First-principles data

Compound  Space group  Case  Theory  Remark  Result
Bi₂LaLi(100) slab  P4/nmm, No. 129  thickness t = 9.1 Å  DFT (PBEsol)  -  average nearest-neighbor distance ⟨dNN⟩ 2.925 Å; geometric slab thickness excluding atomic radii 6.852 Å; min. internuclear distance 2.609 Å
InNi₄Sb(11-20) slab  P-6m2, No. 187  thickness t = 8.4 Å  DFT (PBE)  doubtful: it includes the strain energy of another functional's geometry  E_surf 0.85 J/m^2